DFT results

Within r²SCAN, TiV7 (#166) is found to have a nearest-neighbour V–V distance of 2.55 Å and a Ti–V nearest-neighbor distance of 2.65 Å.
La7Y (#225) was studied in r²SCAN, where its volume-normalised absorption cross-section of a small spherical particle in water over 400–700 nm equals 14 μm²/μm³ and its volume-normalised absorption cross-section of a small spherical particle in water over 700–1350 nm equals 3.3 μm²/μm³.